{"formula": "LiAl", "sg": "Fd-3m", "case": "randomly placed Li vacancies, 6.2 per 100 lattice sites, or 12% of the Li sites", "xc": "PBEsol", "typical nearest-neighbour Li–Li separation [Å]": 2.75, "typical distance d(Li–Al) to the closest Al atom [Å]": 2.70, "typical nearest-neighbour Al–Al separation [Å]": 2.70}